First-principles data

With DFT-r2SCAN, we obtain for YTaN2 (space group #62) an average Bader volume of Y of 12.3 Å³, an average Bader volume of Ta of 13.1 Å³ and an average Bader volume of N of 12.4 Å³. With r2SCAN+rVV10, we obtain for C14H18O6 (space group #2) an elastic stiffness constant C45 of -11.5 GPa, an elastic stiffness constant C46 of 11.8 GPa and an elastic stiffness constant C56 of -7.6 GPa. With DFT-r2SCAN, we obtain for Li4ZnNpO6 (space group #5) a magnetic moment per atom of 0.1 μB/atom. Calculations on ordered Rb2CuSb0.5P0.5 (space group #38) with DFT-HSE06 yield a calculated bandgap energy of 1.8 eV.